Crystal, Symmetry, System, Theory, Remark, Result
zinc-blende BeS, F-43m, "Bi substituting for S, 1 in 27", PBEsol+SOC, doubtful, total magnetic moment per cell 0.073 μ_B; largest atomic spin magnetic moment 0.021 μ_B
CoTeS, P3m1, -, DFT-r2SCAN, doubtful: it includes the strain energy of another functional's geometry, formation energy from the elements -0.23 eV atom⁻¹
BaMg5Ga2(1 0 0) surface, Immm, t_film = 11.2 Å, mBEEF, -, density of states within about 0.2 eV of the Fermi energy 0.469 states/eV per atom
Ga2AsSb, Pmn21, "(100) surface, 10.4 Å film", DFT-PBEsol, -, ionization energy 4.73 eV